DFT results

DFT (r2SCAN) gives ScVCo2Sb2 in Pmn2_1 an elastic shear modulus of 77.7 GPa, a Young's modulus E of 196 GPa, a ν of 0.26, a density of 7.40 g cm⁻³, a bulk modulus of elasticity of 138 GPa and a Ranganathan–Ostoja-Starzewski anisotropy index of 0.09. r2SCAN+U+rVV10 predicts that Fr2KCrCl6 in Fm-3m has an electron effective mass m* of 2.30 m0. DFT (r2SCAN) gives Ta2Fe5SiB2 in P4/mbm a DOS at the Fermi level (SOC included) of 0.30 per eV per atom and a cohesive energy with SOC of 5.86 eV/atom. r2SCAN+rVV10 gives ordered Mg0.5Cd0.5Te in Pmn2_1 an elastic shear modulus of 12.8 GPa, a Young's modulus E of 34.8 GPa, a ν of 0.36, a density of 4.79 g cm⁻³, a bulk modulus of elasticity of 40.3 GPa and a Ranganathan–Ostoja-Starzewski anisotropy index of 0.23. DFT (r2SCAN) predicts that Cu2Au6Al in P4_2/mnm has a 3d-projected local density of states at the Fermi level per eV per copper atom of 0.12, a 5d-projected local density of states at the Fermi level per eV per gold atom of 0.088 and a 3p-projected local density of states at the Fermi level per eV per aluminum atom of 0.44. r2SCAN+rVV10 predicts that RbCuVTe3 in P2_1/m has a me* along b of 1.0 m0, an effective mass of electrons at an angle of 4° to the crystallographic a axis of 2.2 m0 and a me* at 4° from the ab-plane normal of 12 m0. DFT (r2SCAN) gives aluminium orthovanadate (AlVO4) in Pnc2 an average volume per atom of 9.2 Å³ per atom. DFT (r2SCAN) gives CrAg8 in I4/mmm a net magnetization of 0.52 μ_B/atom. DFT (r2SCAN) predicts that La5Pt4AuAl15 in I4mm has a n(La 5d) per atom summed over filled states of 2.2, a barycentre of the filled part of the La 5d band referenced to the Fermi energy of -2.13 eV, a n(La 4f) per atom summed over filled states of 0.1, a barycentre of the filled part of the La 4f band referenced to the Fermi energy of -1.63 eV, a n(Pt 5d) per atom summed over filled states of 9.0 and a barycentre of the filled part of the Pt 5d band referenced to the Fermi energy of -3.81 eV. r2SCAN+rVV10 shifted to the HSE06 gap predicts that LiAg2CuBr4 in Pmn2_1 has a n(0) of 1.92, an ε_inf of 3.67, a 589 nm refractive index of 1.98, an optical anisotropy Δn in the long-wavelength limit of 0.039, a double refraction for 589 nm light of 0.048 and a direct absorption edge (α = 1 μm⁻¹) of 2.78 eV. r2SCAN+rVV10 gives Rb4P21I in Cmcm a bulk-to-shear modulus ratio of 1.59, a speed of longitudinal sound waves of 3.77 km/s, a transverse sound velocity of 2.20 km/s, a Debye velocity of 2.44 km/s, a Debye characteristic temperature of 241 K and a κL,min of 0.50 W m⁻¹ K⁻¹. DFT (r2SCAN) gives TaFeGa in P-62m a DOS at the Fermi level (SOC included) of 0.43 per eV per atom.